r2SCAN+rVV10 run on ZnScInSe3 [Cmcm], (010) surface, ending in half a plane of In over 2 Se, from the bulk band edges finished: ionization potential = 4.5 eV
DFT-HSE06 run on Al1 As3 Sr3 [#64], Co_{Al} defect finished: transition level above valence band (0/-1) = 0.40 eV, transition level below conduction band (0/-1) = 1.18 eV
r2SCAN with HSE06 band edges run on Ag2 Ge1 Mg1 S4 [#82], Vac_{S} defect (remark: further charges may be stable) finished: zero phonon line (electron capture at charge +2) = 1.43 eV, relaxation energy (electron capture at charge +2) = 0.67 eV, mean phonon energy (electron capture at charge +2) = 29 meV, lower bound on the Huang Rhys factor (electron capture at charge +2) = 23.2, classical barrier to nonradiative capture (electron capture at charge +2) = 0.21 eV, emission peak if radiative (electron capture at charge +2) = 0.76 eV
DFT-r2SCAN run on O6 Rh1 Sr4 (11-20) surface [#167], 2 Sr termination above 2 O finished: moment within spheres of topmost atoms (Rh) = 0.51 μB
DD-RSH-CAM run on B3 BeSe, Vac_{Se} defect finished: transition level above valence band (+2/+1) = 2.17 eV, transition level below conduction band (+2/+1) = 1.79 eV, transition level above valence band (+1/0) = 2.35 eV, transition level below conduction band (+1/0) = 1.61 eV
r2SCAN with HSE06 band edges run on Ca3TeO6 [P21/c], O vacancy, site 4e at 0.17 0.18 0.45 (remark: further charges may be stable) finished: zero phonon line (electron capture at charge +2) = 2.96 eV, relaxation energy (electron capture at charge +2) = 2.16 eV, mean phonon energy (electron capture at charge +2) = 45 meV, lower bound on the Huang Rhys factor (electron capture at charge +2) = 47.8, classical barrier to nonradiative capture (electron capture at charge +2) = 0.07 eV
r2SCAN with HSE06 band edges run on TbHo3S6 [P21/m], F on S's site, site 2e at 0.81 0.25 0.25 (remark: 4f levels left out) finished: transition level above valence band (+1/0) = 1.86 eV, transition level below conduction band (+1/0) = 0.04 eV
r2SCAN+U run on BaNd2Mn2O7 [I4/mmm] finished: volume = 13 Å³/atom
r2SCAN with HSE06 band edges run on chalcopyrite AgAlS₂, N_{S} defect (remark: further charges may be stable) finished: unpaired electrons (charge 0) = 1, unpaired electrons (charge -1) = 0.00
DFT-r2SCAN run on Th3Au3Pb4 [I-43d], neutral Au vacancy, Au-rich finished: unrelaxed formation energy = 1.78 eV
DFT-r2SCAN run on HfO2 [Pca21], Ti on Hf's site next to interstitial O (remark: Ti_Hf–O_i(-6) may not be converged) finished: transition level above valence band (-4/-6) = 5.06 eV
DFT-r2SCAN run on Nb1 Ru2 Y2 (101) surface [#71], Y termination above 2 Ru finished: work function = 2.8 eV
DFT-r2SCAN run on Cu₂CdSi₀.₁₂₅Ge₀.₈₇₅S₄ [#31], chemically disordered alloy finished: mixing energy = 0.4 meV/atom, interaction parameter = 0.026 eV per shared site, density = 4.58 g/cm³, volume above Vegard's law = 0.0 %
DFT-HSE06 run on As1 Au1 Ge1 [#5], C_{As} defect finished: transition level above valence band (0/-1) = 0.00 eV, transition level below conduction band (0/-1) = 0.45 eV
RPA+ on r2SCAN's orbitals run on rutile TiO₂, migration of the Ta_{Ti}–Vac_{Ti} pair, charge state -3 (remark: this method missed its lab check) finished: migration barrier (along [0 0 1]) = 2.18 eV
DFT-HSE06 run on MgHg4Te5 [I-4m2], (001) surface, ending in half a plane of Hg over Te, Hg, Te, Hg, Te and Mg, from the bulk band edges finished: electron affinity = 4.7 eV
DFT-HSE06 run on α-Ga₄GeO₈, Ga_{Ge} defect (remark: further charges may be stable) finished: zero phonon line (electron capture at charge 0) = 3.41 eV, relaxation energy (electron capture at charge 0) = 1.32 eV, mean phonon energy (electron capture at charge 0) = 55 meV, lower bound on the Huang Rhys factor (electron capture at charge 0) = 24.2, classical barrier to nonradiative capture (electron capture at charge 0) = 0.83 eV, emission peak if radiative (electron capture at charge 0) = 2.09 eV
r2SCAN with HSE06 band edges run on distorted perovskite CaHfS₃, Vac_{Hf} defect, in the growth that favours it most (remark: further charges may be stable) finished: formation energy with Fermi level in mid gap = 2.33 eV
DFT-r2SCAN run on Zr3SnO8 [P-43m], (211) surface, ending in O (out of ZrSnO2) over O, half a plane of O and 2 Zr, from the bulk band edges finished: ionization potential = 7.9 eV
DFT-HSE06 run on Zn₂SiO₄-I (10-11) surface, O (out of ZnO) termination above Zn, Zn, O, Si, 2 O (out of 3 O) and 3 O, from the bulk band edges finished: electron affinity = 3.8 eV
DFT-r2SCAN run on Fe1 Ga1 La3 S7 (10-10) surface [#173], half a plane of Fe termination above 2 S finished: computed gap at face = 0.78 eV
DFT-HSE06 run on Mg1 O1 [#225], N_{O} defect (remark: N_O(+4) may not be converged) finished: net spin moment (charge +4) = 1 μB
r2SCAN with HSE06 band edges run on F6 Li1 Sb1 [#148], S_{F} defect (remark: further charges may be stable) finished: emission width at 300 K (hole capture at charge -1) = 0.70 eV
DFT-r2SCAN run on Nb1 O2 (20-1) surface [#12], O termination above Nb and O finished: work function = 2.8 eV
r2SCAN with HSE06 band edges run on Sr2Sb2O2Se3 [C2/m], Sn on Sb's site, in the growth that favours it most (remark: By its imaginary polar vibration the perfect crystal would distort at 0 K, and these numbers are for the undistorted form) finished: formation energy with Fermi level at valence band top (charge 0) = 0.65 eV, formation energy with Fermi level at valence band top (charge -1) = 0.65 eV
r2SCAN+rVV10 with HSE06 band edges run on Pd1 S6 Ta2 [#12], P_{S} defect, site 4i at 0.01 0 0.24 finished: transition level above valence band (0/-1) = 0.04 eV, transition level below conduction band (0/-1) = 0.26 eV
DFT-r2SCAN run on La3 N5 Se2 Ta2 (101) surface [#139], half a plane of La termination above N, from the bulk band edges finished: electron affinity = 3.1 eV
DFT-r2SCAN run on Ni1 Pt2 (103) surface [#139], Ni1 Pt2 termination above Ni1 Pt2 finished: moment within spheres of topmost atoms (Pt) = 0.22 μB, moment within spheres of topmost atoms (Ni) = 1.20 μB
r2SCAN with HSE06 band edges run on Ag1 Ga1 S3 Zn1 [#8], Cr_{Zn} defect, in the growth that favours it most finished: formation energy with Fermi level at valence band top (charge +2) = 1.04 eV, formation energy with Fermi level at valence band top (charge +1) = 0.72 eV, formation energy with Fermi level at valence band top (charge 0) = 1.28 eV, formation energy with Fermi level at valence band top (charge -1) = 3.03 eV
r2SCAN+rVV10 run on Eu1 Li1 Sb1 (101) surface [#62], Li termination above Sb finished: moment within spheres of topmost atoms (Eu) = 6.89 μB
r2SCAN+rVV10 run on O12 S3 Sn2 [#2] finished: energy above hull = 5 meV/atom, cohesive energy = 4.48 eV/atom, density = 3.88 g/cm³, formation energy with spin-orbit coupling = -1.518 eV/atom
r2SCAN+rVV10 with HSE06 band edges run on chalcostibite CuSbS₂, Sb_{S} defect, site 4c at 0.12 0.25 0.32, in the growth that favours it most (remark: further charges may be stable) finished: formation energy with Fermi level in mid gap = 1.10 eV